Calculated properties

Crystal & Symmetry & Case & Method & Remark & Surface energy [J/m2] \\
\hline
BiInTe$_2$ & No. 166 & (10$\bar{1}$7) surface & r2SCAN+rVV10 & - & 0.4 \\
K$_2$BaSnTe$_4$ & No. 121 & (101) surface & r2SCAN+rVV10 & - & 0.4 \\
PtBrCl & R-3m & (13-41) surface & r2SCAN+rVV10 & - & 0.2 \\
A15 Ta$_3$Au & - & (100) surface & r2SCAN+rVV10 & - & 2.9 \\
WRh$_3$ & No. 194 & (30$\bar{3}$1) surface & r²SCAN & - & 2.8 \\
Mg7GeSb8F40 & P1 & (110) surface & r²SCAN & - & 0.3 \\
Li3Ag3Sn2 & R3m & (11-20) surface & r²SCAN & - & 0.7 \\
CsScTe2 & P63/mmc & (0001) surface & r²SCAN & may be polar & 0.9 \\